Simulation summary

r²SCAN gives a (0 1 1)-oriented surface of triclinic Ti4Ta2Nb5 (space group P-1, triclinic) a surface energy σ of 2.2 J m⁻². r²SCAN gives a (01-11)-oriented surface of trigonal gadolinium oxycyanamide (space group P-3m1, trigonal) a surface energy σ of 0.7 J m⁻². r²SCAN gives the (-113) surface of Fe2Co13 (space group P-1) (remark: on (−113), nearest to Co) a r2SCAN E_act for NH3_ads dissociation of 1.09 eV, a DFT-r2SCAN reaction barrier for NH3 dissociation starting from the free molecule and clean surface of 0.13 eV and a r2SCAN transition-state energy for NH3 dissociation of 0.126 eV. the study of doping limits (r2SCAN+rVV10, against HSE06's band edges) gives orthorhombic HfGeTe3 (space group Pnma, orthorhombic) an n-type doping limit below the conduction band minimum of 0.00 eV, a p-type doping limit relative to the valence band maximum of -0.43 eV and a min(n-type doping limit below CBM, p-type doping limit above VBM) of -0.43 eV. HSE gives La3AgSnS7 (space group P63) a formation energy of -1.7 eV atom⁻¹. r²SCAN gives Cu16Zn8Sn7MoS32 (space group I-4) a formation energy of -0.6 eV atom⁻¹. r²SCAN predicts that the (221) surface of L12 Cu3Al (space group Pm-3m) has a work function φ of 4.6 eV. r²SCAN predicts that triclinic Li4Ag7Cd (space group P-1, triclinic) has a V/N of 17 Å³ per atom. r2SCAN+rVV10, with faces that a learned potential relaxed and DFT didn't predicts that tetragonal Zn5Te4Se (space group I-4, tetragonal) has a formation energy of a 5 nm nanoparticle from MLIP-relaxed slabs (no DFT relaxation) of -0.483 eV atom⁻¹. HSE06 with spin-orbit coupling where it matters, at 300 K predicts that HgCd2S3 (space group Cc) has a HSE06 hole DOS mass of 1.70 m_e. r²SCAN predicts that tetragonal MgTaIr2 (space group I4/mmm, tetragonal) has a calculated density of 15.91 g/cc, an energy relative to competing phases of -27 meV atom⁻¹, a cohesion energy of 6.66 eV atom⁻¹ and a density of states at the Fermi level of 0.22 per eV per atom. r2SCAN+rVV10 predicts that trigonal Sc2S (space group P-3m1, trigonal) has a formation energy of -1.4 eV atom⁻¹. r2SCAN+rVV10 predicts that CsPb2I5 (space group I4/mcm) has a computed Eg of 2.3 eV. r2SCAN+rVV10 predicts that monoclinic Zn2TeS (space group Cm, monoclinic) has a B0 of 64 GPa. r²SCAN gives triclinic LiGeTe2 (space group P-1, triclinic) a calculated density of 4.74 g/cc, an energy relative to competing phases of -14 meV atom⁻¹ and a cohesion energy of 3.00 eV atom⁻¹. Measurements on LiGeTe2 (triclinic) find a density of 4.9 g/cm³ (X-ray density). r²SCAN predicts that orthorhombic La5N4F (space group Immm, orthorhombic) has a computed Eg of 0.0 eV. RPBE gives the (11-21) surface of Pd2As (space group P-62m) an E_ads(H) from RPBE of -0.18 eV, a DFT-RPBE OH adsorption energy of 0.44 eV and an E_ads(H) − E_ads(OH) (RPBE) of -0.63 eV. GGA-PBEsol gives tetragonal BaAl3Si (space group I4mm, tetragonal) an average energy of a set of vacancies of 0.98 eV. r2SCAN+rVV10 gives the (120) surface of TlBrCl (space group Fmm2) a surface energy σ of 0.1 J m⁻². r2SCAN+U predicts that trigonal CsFe(SO4)2 (space group P-3, trigonal) has a computed direct band gap of 2.60 eV. evGW0 gives monoclinic beryllium diphosphide (space group C2/c, monoclinic) a computed Eg of 1.9 eV. r2SCAN+rVV10 predicts that orthorhombic Ba3Ag4Sn4 (space group Immm, orthorhombic) has a calculated density of 7.05 g/cc, an energy relative to competing phases of 82 meV atom⁻¹, a cohesion energy of 3.47 eV atom⁻¹ and a density of states at the Fermi level of 0.74 per eV per atom. r2SCAN+rVV10 gives monoclinic Zr3BiTe (space group P21/m, monoclinic) an elongation of the equilibrium morphology of 1.16, an ECS flatness of 1.27, a surface area fraction of the dominant form on the equilibrium crystal shape of 28 %, a mean specific surface energy of the Wulff polyhedron of 1.16 J m⁻², a ΔEf (5 nm particle) of -0.443 eV atom⁻¹ and a sphericity of the Wulff shape of 0.91. r²SCAN gives monoclinic rubidium tellurite (space group C2/m, monoclinic) a calculated density of 4.10 g/cc, an energy relative to competing phases of 11 meV atom⁻¹ and a cohesion energy of 3.65 eV atom⁻¹.